Compound, Theory, Remark, Result, measured
Fm-3m Cs2ZrCl6(110) on F-43m ZnTe(110), r2SCAN+rVV10, -, work of separation 0.11 J/m²; shortest distance across 3.58 Å; interface dipole -0.02 eV, -
WN(10-10) (P-6m2)/RuO2(110) (P42/mnm) stack, r2SCAN+rVV10, -, work of separation 2.03 J/m²; shortest distance across 1.79 Å; contact potential -0.45 eV, -
SrNb2O6(010) (P21/c)/CuAlSe2(110) (I-42d) stack, r2SCAN+rVV10, -, work of separation 0.71 J/m²; shortest distance across 1.78 Å; interface dipole -1.12 eV, -
film of Au(111) on B-terminated aluminium diboride-structured ZrB2(0001), r2SCAN+rVV10, -, work of separation 2.73 J/m²; contact angle 0 degrees; spacing 2.17 Å, -
film of Au(001) on SiC(10−10) (4H type), r2SCAN+rVV10, this method failed its lab check, work of separation 2.68 J/m²; work of adhesion (at most twice the metal's surface energy) 2.68 J/m²; contact angle 22 degrees, "Au on SiC: work of adhesion = 0.26 J/m² (1423 K, liquid metal)"
BaMgF4(010) (Cmc21)/InGaAs2(112) (P-4m2) [zincblende (110)] stack, r2SCAN+rVV10, -, work of separation 0.59 J/m²; shortest distance across 2.20 Å; interface dipole -1.09 eV, -
ZnCr2O4(100) (Fd-3m)/GeTe(100) (Fm-3m) stack, r2SCAN+rVV10, -, work of separation 1.49 J/m²; shortest distance across 1.82 Å; interface dipole 1.35 eV, -
ZrW2(100) (Fd-3m)/La3TaO7(100) (Cmcm) stack, r2SCAN+rVV10, this method failed a lab check: work of separation, work of separation 2.36 J/m², -